Simulation summary

## Ga1 Rh3 (space group Pmmn)
HSE06 results
calculated band-gap energy: 0.0 eV

## ordered Ba0.5Sr0.5Au2 (space group P6/mmm)
r2SCAN results
DOS at EF with SOC: 0.33 per eV per atom

## Pd1 Rh5 Sc6 (space group Immm)
r2SCAN results
R(450 nm): 28 %
R(550 nm): 44 %
R(633 nm): 57 %
R(650 nm): 57 %

## MgTiRhZn (space group P4mm)
r2SCAN results
R(450 nm): 50 %
R(550 nm): 52 %
R(633 nm): 50 %
R(650 nm): 49 %